Calculated properties

Q: What does GGA-PBEsol give for Ga2AgNaSe4 in I-42m (remark: doubtful)?
A: The hole conductivity effective mass (directional harmonic mean) is 0.745 m0.

Task: estimate the rev-vdW-DF2 result for Ge3SSe3Te2 in Cm.
Answer: ⟨dNN⟩ (Ge site, 6-fold coordination) 2.689 Å

Q: What does r2SCAN+SOC give for Sc4AsTeSe3 in P-1 (P-1 ordering, 39% unlike pairs)?
A: The theoretical VBM–CBM gap is 0.00 eV.

Task: estimate the r2SCAN+D3(BJ) result for InCs2H4F in P4/mmm.
Answer: hole conductivity effective mass (directional harmonic mean) 0.793 m0

Q: What does GGA-PBEsol give for ZnMgSrSi2 in I-4?
A: The mean atomic volume is 20.2 A^3/atom.

Task: estimate the r2SCAN+D3(BJ) result for C14H4Se12 in P-1 (lattice fixed to that of C14H4S12).
Answer: hole conductivity effective mass (directional harmonic mean) 1.115 m0

Q: What does PET-OMat-S (machine-learned potential) give for GaAlNi3Ta in P4mm?
A: The compression modulus is 172 GPa.

Task: estimate the mBEEF result for Te2SeSO8 in Cm (-2.4% uniaxial strain parallel to [100]).
Answer: hole conductivity effective mass (directional harmonic mean) 3.317 m0

Task: estimate the mBEEF result for FeNaCs2Br6 in Fm-3m (remark: not the ground state).
Answer: formation enthalpy -1.54 eV per atom

Q: What does HSE give for ZnRu2W in P4/mmm?
A: The elastic constant C13 is 165.7 GPa, the elastic constant C33 is 336.6 GPa, the elastic constant C44 is 118.5 GPa, the ν (Hill average) is 0.304, the polycrystalline longitudinal elastic wave velocity vl is 5.432 km/s and the transverse sound velocity vt of the polycrystalline aggregate is 2.884 km/s.

Q: What does optPBE-vdW give for TaLu6O12 in R-3 (-3% equibiaxial strain in (0001))?
A: The electronic density of states near the Fermi level (within about 0.4 eV) is 0.440 states/eV per atom.

Task: estimate the r²SCAN result for AgAu3Hg4S4 in P-1 (-1.5% biaxial strain in the (100) plane).
Answer: E_strained − E_unstrained 2.180 meV per atom and mean in-plane normal stress in the tension-positive convention -0.909 GPa

Q: What does PBEsol+DMFT give for CuSrTeO6 in P-31c?
A: The largest persistent d-electron local moment in the paramagnet is 0.275 Bohr magnetons, the maximum short-time (τ = 0) d-shell moment is 0.985 Bohr magnetons and the effective mass enhancement is 1.284.

Task: estimate the MS-B86bl result for AlAu5 in P4/mmm.
Answer: mean atomic volume 16.8 A^3/atom

Task: estimate the GFN1-xTB (tight binding) result for TiNbS in P4/nmm (remark: doubtful: it relaxed to a cell whose proportions differ from the given one's by over 8%).
Answer: lowest optical-branch frequency at the BZ center (negative for an imaginary mode) 105.1 cm⁻¹

Task: estimate the HISS result for 1T-silicon ditelluride (remark: doubtful: the k-mesh, or the interpolation on it, may be too coarse).
Answer: electronic density of states near the Fermi level (within about 0.2 eV) 0.272 states/eV per atom and mean Fermi velocity ⟨vF⟩ 5.439 10⁵ m/s

Task: estimate the GGA-PBEsol result for ordered Zr0.5Ti0.5AsSe in C2/m.
Answer: formation enthalpy -1.05 eV per atom

Q: What does AM05 give for TiFe4Si3 in P4/mmm?
A: The electronic density of states near the Fermi level (within about 0.2 eV) is 0.259 states/eV per atom.

Task: estimate the rev-vdW-DF2 result for InWOI4 in C2/m.
Answer: formation enthalpy -0.90 eV per atom

Q: What does r²SCAN give for Ba3Ag2Bi4 in C2/m?
A: The electronic density of states near the Fermi level (within about 0.2 eV) is 0.183 states/eV per atom, the Hill shear modulus is 13.91 GPa, the isotropic Young's modulus in the Voigt–Reuss–Hill (VRH) scheme is 36.65 GPa, the ν (Hill average) is 0.318, the polycrystalline longitudinal elastic wave velocity vl is 2.631 km/s and the transverse sound velocity vt of the polycrystalline aggregate is 1.361 km/s.

Q: What does r²SCAN give for ordered Hf0.75Zr0.25O2 in P-4m2 (-1% equibiaxial strain in (001))?
A: The electron effective mass is 1.12 m0.

Q: What does r²SCAN give for ordered Hf0.5Zr0.25Ti0.25O2 in C2/m (+1.5% equibiaxial strain in (001))?
A: The electron effective mass is 1.23 m0.

Task: estimate the OFR2 result for Al6NiCu3Co2 in Pm (remark: doubtful: it includes the strain energy of another functional's geometry).
Answer: formation enthalpy -0.42 eV per atom

Q: What does PET-OMat-S (machine-learned potential) give for MoTaHf2Ge2 in Pmc21?
A: The mean atomic volume is 17.8 A^3/atom.

Task: estimate the SevenNet-l3i5 (machine-learned potential) result for PtPdCo6Cr8 in P2/m (remark: doubtful: it relaxed to a cell whose proportions differ from the given one's by over 8%).
Answer: formation enthalpy 0.03 eV per atom

Task: estimate the HSE06@PBE result for a freestanding sheet of Hg6TeS3Se2 (biaxial strain ε∥ = +1.6%).
Answer: theoretical minimum vertical band gap 1.026 eV

Q: What does rev-vdW-DF2 give for SnMoSe4 in Cm (at 4 GPa)?
A: The mean atomic volume is 21.5 A^3/atom.

Task: estimate the r²SCAN result for MoLaO4 in C2/c.
Answer: electronic density of states near the Fermi level (within about 0.4 eV) 0.208 states/eV per atom, spin polarization around the Fermi energy 97.04 % and largest on-site spin moment 0.791 Bohr magnetons

Q: What does r2SCAN+rVV10+SOC give for CuAgBaAs2 in P4/nmm?
A: The mean atomic volume is 21.1 A^3/atom.

Q: What does SevenNet-0 (machine-learned potential) give for BiAuCa in P63/mmc?
A: The compression modulus is 47 GPa.

Task: estimate the HSE06+D3 result for scandium(III) chloride (ScCl3) in Pmmn (lattice fixed to that of YCl3).
Answer: theoretical minimum vertical band gap 4.480 eV and median photon energy of the optical transitions 9.527 eV

Task: estimate the GGA-PBEsol result for hexagonal tantalum diboride (-1.5% uniaxial strain parallel to [0001]).
Answer: electronic density of states near the Fermi level (within about 0.2 eV) 0.311 states/eV per atom, mean Fermi velocity ⟨vF⟩ 9.086 10⁵ m/s, E_strained − E_unstrained 2.510 meV per atom and stress along the uniaxial loading direction (positive for tension) -5.842 GPa